{"compound": "Mo2Se3Te", "system": "2D form", "method": "HSE06@PBE", "theoretical band gap [eV]": 1.79}
{"compound": "monoclinic HfO4Zr", "space_group": "Pc, No. 7", "system": "under biaxial strain of -1.6% in the (001) plane", "method": "DFT-PBEsol", "theoretical band gap [eV]": 4.02}
{"compound": "trigonal MoSTe3W", "space_group": "P3m1, No. 156", "system": "+1% uniaxial deformation along [1-100]", "method": "HSE06@PBE", "theoretical band gap [eV]": 0.79}
{"compound": "ScAlN2", "space_group": "P-6m2", "system": "on the lattice of GaAlN2", "method": "GW (G₀W₀@PBEsol)", "theoretical band gap [eV]": 3.11}